First-principles data

Calculations on the PtGaSi(01-12) surface (R-3m, #166) with r2SCAN yield a work function of 4.80 eV.
Calculations on the (001) surface of Ti2Ir2Au2Al (I4/mmm) (slab: large) with r2SCAN yield an adsorption energy of F by r2SCAN of 0.28 eV.
With OFR2, we obtain for Pt₈AlGe₆As (Pm, #6) a volume of 16.2 Å³ per atom.
With r2SCAN, we obtain for MnV2Se3 (P-6m2) a volume of 19.0 Å³ per atom.